DFT results

We ran r²SCAN on La2SrZn in P4mm and found that its density of states at the Fermi level is 0.94 per eV per atom.
We ran r²SCAN on B2BeRh5Sc2 in P4/mbm and found that its electric field gradient (EFG) Vzz at scandium nuclei is -2.55 ×10²¹ V/m², its scandium electric field gradient (EFG) asymmetry parameter is 0.87, its magnitude of CQ(Sc) is 13.6 MHz, its highest ν_NQR(Sc) is 2.67 MHz, its electric field gradient (EFG) Vzz at beryllium nuclei is 0.15 ×10²¹ V/m² and its beryllium electric field gradient (EFG) asymmetry parameter is 0.00.